compound & space group & case & functional & remark & result \\
\hline
Ca$_2$HfO$_4$ & Pbam & Al substituting for Hf ($\mathrm{Al_{Hf}}$) & r2SCAN with HSE06 band edges & - & no. of unpaired e⁻ (charge +1) 0.00; no. of unpaired e⁻ (charge 0) 1; no. of unpaired e⁻ (charge -1) 0.00 \\
C$_{14}$H$_{14}$Cl$_2$N$_4$Zn & P2$_1$ & H vacancy ($\mathrm{V_{H}}$), at (0.35, 0.9, 0.86), Wyckoff 2a & r2SCAN+rVV10 with HSE06 band edges & further charges may be stable & no. of unpaired e⁻ (charge +1) 0.00; no. of unpaired e⁻ (charge 0) 1; no. of unpaired e⁻ (charge -1) 0.00 \\
Ca$_9$CdO$_{10}$ & C2/m & Cd vacancy ($\mathrm{V_{Cd}}$) & r2SCAN with HSE06 band edges & further charges may be stable & no. of unpaired e⁻ (charge -1) 1; no. of unpaired e⁻ (charge -2) 0.00 \\
1:2 ordered perovskite Ba$_3$MgTa$_2$O$_9$ & - & Mg-on-Ba antisite ($\mathrm{Mg_{Ba}}$), at (0, 0, 0), Wyckoff 1a & r2SCAN with HSE06 band edges & - & no. of unpaired e⁻ (charge +1) 1; no. of unpaired e⁻ (charge 0) 0.00 \\